clean Ru(0001), reaction Ru(dmbd)(CO)3 → Ru(dmbd)(CO)2* + CO* (Ru(dmbd)(CO)3 = tricarbonyl(2,3-dimethylbutadiene)ruthenium) at a full inhibitor layer of pyridine (bound by pyridine → pyridine*; 2.5 per nm²), less one molecule per cell,, 1.57 nm² cell | r2SCAN+rVV10 (remark: not checked against measurements) | reaction energy (from the separated reactants to the adsorbed products): -4.35 eV
MoO(C2H5)F3(a) → MoOF3(a) + C2H5(a) on the molybdenum (110) surface | RPBE//rev-vdW-DF2 (remark: this method puts whole depositions too far uphill) | reaction energy (each species adsorbed separately): -0.77 eV